DFT results

formula	symmetry	case	functional	result	expt.
TaFe₄Zn	F-43m	neutral Nᵢ center, 24-atom cell	HSE06	D(E) averaged from about 0.4 eV below to about 0.4 eV above EF 0.461 states/eV per atom; spin polarization around the Fermi energy -23.58 %; net spin magnetisation per cell 35.56 Bohr magnetons; maximum local spin moment 2.904 Bohr magnetons	-
pyrite-type cobalt phosphosulfide	-	-	PBEsol	theoretical widest DOS gap near the Fermi level EF 1.150 eV; theoretical gap between the highest occupied and lowest unoccupied levels 1.150 eV	CoPS (pyrite-type derivative, tetragonal): band gap = 0.4 eV (298 K)
Li₄CuNCl₂	Immm	-	WC	theoretical Eg 1.09 eV	-
MgP₂H₁₀O₁₀	P-1	Ge_{P} center, 1 in 4	r2SCAN+D3(BJ)	net spin magnetisation per cell 1 Bohr magnetons; maximum local spin moment 0.105 Bohr magnetons	-